Computed values

Q: What does PBEsol on HSE06 geometries give for a H–Al defect pair (Hᵢ–Al_Zr) in ordered Hf₀.₅Zr₀.₅O₂ (Pc) (polar orthorhombic phase, Hf and Zr in alternate (001) planes, charge -1, spin 1/2, about C1 symmetry, nucleus: Zr with 7 O at 2.09 to 2.48 Å, with the most spin) (remark: this charge is never the stable one)?
A: The Voronoi atomic spin population ρ is 0.356 electrons.

Task: estimate the HSE06 result for an In–Au defect pair (In_Si–Au_Si) in Si (silicon) (charge -1, spin 1/2, about Cs symmetry, nucleus: Si with 3 Si at 2.32 to 2.35 Å and 1 Au at 2.35 Å, 4.13 Å from the atom with the most spin).
Answer: Voronoi atomic spin population ρ 0.007 electrons, local s-channel spin population (PAW-sphere projection) -0.003 electrons, net p-electron spin within the atom's projector augmented-wave sphere -0.005 electrons and d contribution to the site's PAW-sphere spin magnetisation 0.005 electrons

Task: estimate the PBEsol on HSE06 geometries result for a Ti–F defect pair (Ti_Hf–F_O) in polar orthorhombic hafnia (Pca2₁) (charge -1, spin 1, on the O site with 3 Hf at a mean 2.10 Å, about C1 symmetry, nucleus: Ti with 6 O at 2.16 to 2.39 Å and 1 F at 2.20 Å, part of the defect and with the most spin) (remark: the electron may be partly the host's own).
Answer: Voronoi atomic spin population ρ 1.484 electrons

Q: What does r²SCAN on HSE06 geometries give for B on Ga's site next to Ga on As's site in zinc-blende GaAs (F-43m) (charge +1, spin 1/2, about Cs symmetry, nucleus: Ga with 3 As at 2.44 to 2.47 Å and 1 Ga at 2.57 Å, 2.57 Å from the atom with the most spin, mean of 2 alike) (remark: probably depends on the cell's size)?
A: The Voronoi atomic spin population ρ is 0.128 electrons.

Q: What does PBEsol on HSE06 geometries give for a Fe substitutional (Fe_Ge) in Ge (germanium) (at the measured lattice, charge -2, spin 2, about D2d symmetry, nucleus: Ge with 4 Ge at 2.45 Å, 7.99 Å from the atom with the most spin, mean of 8 alike) (remark: another electronic state than HSE06's)?
A: The Voronoi atomic spin population ρ is 0.008 electrons.

Task: estimate the HSE06 result for a Zr–Ti defect pair (Zr_Al–Ti_Al) in AlN (aluminum nitride) (charge 0, spin 1, about Cs symmetry, nucleus: Zr with 5 N at 2.03 to 2.70 Å, part of the defect, 2.81 Å from the atom with the most spin) (remark: the ground state is unsure).
Answer: Voronoi atomic spin population ρ 0.396 electrons, local s-channel spin population (PAW-sphere projection) 0.022 electrons, net p-electron spin within the atom's projector augmented-wave sphere 0.002 electrons, d contribution to the site's PAW-sphere spin magnetisation 0.240 electrons and f-orbital spin population in the atom's PAW sphere 0.002 electrons

Q: What does r²SCAN on HSE06 geometries give for a Ni substitutional (Ni_C) in cubic diamond (carbon) (charge +1, spin 1/2, about C2v symmetry, nucleus: Ni with 4 C at 1.75 to 1.78 Å, part of the defect and with the most spin)?
A: The Voronoi atomic spin population ρ is 0.311 electrons.

Q: What does HSE06 give for a vacancy–Al defect pair (v_O–Al_Zr) in m-zirconium dioxide (charge 0, spin 1/2, on the O site with 3 Zr at a mean 2.09 Å, about C1 symmetry, nucleus: Zr with 6 O at 2.04 to 2.26 Å, with the most spin)?
A: The Voronoi atomic spin population ρ is 0.353 electrons, the local s-channel spin population (PAW-sphere projection) is 0.034 electrons, the net p-electron spin within the atom's projector augmented-wave sphere is 0.007 electrons, the d contribution to the site's PAW-sphere spin magnetisation is 0.149 electrons and the f-orbital spin population in the atom's PAW sphere is 0.001 electrons.

Task: estimate the DD-PBE0 on HSE06 geometries result for vanadium at the Ti position in anatase (titanium dioxide) (charge -1, spin 1, about C2v symmetry, nucleus: Ti with 6 O at 1.88 to 1.99 Å, 3.75 Å from the atom with the most spin, mean of 2 alike).
Answer: Voronoi atomic spin population ρ 0.020 electrons

Task: estimate the HSE06 result for Ru at the Si position (Ru_Si) in 4H-silicon carbide (4H polytype, charge +1, spin 1/2, on the hexagonal site of Si, about C1 symmetry, nucleus: Si with 4 C at 1.88 to 1.91 Å, 3.1 Å from the atom with the most spin) (remark: sensitive to the k-mesh).
Answer: Voronoi atomic spin population ρ 0.019 electrons, local s-channel spin population (PAW-sphere projection) 0.003 electrons, net p-electron spin within the atom's projector augmented-wave sphere 0.012 electrons and d contribution to the site's PAW-sphere spin magnetisation 0.001 electrons

Task: estimate the r²SCAN on HSE06 geometries result for a vacancy–Sn defect pair (v_Si–Sn_Ge) in zincblende Si₀.₅Ge₀.₅ (an ordered alloy, charge +1, spin 1/2, about Cs symmetry, nucleus: Si with 4 Ge at 2.40 Å, 6.09 Å from the atom with the most spin, mean of 2 alike) (remark: sensitive to the k-mesh).
Answer: Voronoi atomic spin population ρ 0.014 electrons

Q: What does PBEsol on HSE06 geometries give for vanadium (V, which isn't a vacancy) on La's site in hexagonal La2O3 (P-3m1) (charge +1, spin 1/2, about Cs symmetry, nucleus: V with 4 O at 1.77 to 1.86 Å, part of the defect and with the most spin)?
A: The Voronoi atomic spin population ρ is 0.881 electrons.

Q: What does PBEsol on HSE06 geometries give for a Ti–Si defect pair (Ti_Si–Si_N) in β-silicon nitride (charge +2, spin 3/2, on the N site with 3 Si at a mean 1.74 Å, about Cs symmetry, nucleus: Si with 4 N at 1.73 to 1.74 Å, 4.85 Å from the atom with the most spin, mean of 2 alike) (remark: the ground state is unsure)?
A: The Voronoi atomic spin population ρ is 0.009 electrons.

Task: estimate the PBEsol on HSE06 geometries result for an Y–Ga defect pair (Y_Al–Ga_Al) in corundum (aluminum oxide) (charge -1, spin 1/2, about C1 symmetry, nucleus: Ga with 4 O at 1.88 to 2.23 Å, part of the defect and with the most spin) (remark: this charge is never the stable one).
Answer: Voronoi atomic spin population ρ 0.368 electrons

Q: What does PBEsol on HSE06 geometries give for a P–P defect pair (P_Si–P_Si) in tetragonal HfSiO₄ (hafnium silicate) (I4₁/amd) (charge +1, spin 1/2, about C1 symmetry, nucleus: Si with 4 O at 1.62 to 1.63 Å, 5.51 Å from the atom with the most spin) (remark: this charge is never the stable one)?
A: The Voronoi atomic spin population ρ is 0.001 electrons.

Q: What does PBEsol on HSE06 geometries give for a vacancy–vacancy defect pair (v_Si–v_O) in tetragonal ZrSiO₄ (zirconium silicate) (I4₁/amd) (charge -1, spin 1/2, about C1 symmetry, nucleus: Si with 4 O at 1.62 to 1.63 Å, 5.49 Å from the atom with the most spin) (remark: this charge is never the stable one)?
A: The Voronoi atomic spin population ρ is 0.001 electrons.